Calculated properties

Q: What does r2SCAN+rVV10 give for AsNa2O6Sb (R3)?
A: The computed VBM–CBM gap is 3.75 eV.